Task: estimate the SevenNet-0 (machine-learned potential) result for Hf3ZrO8 (Amm2).
Answer: formation energy from the elements -3.48 eV atom⁻¹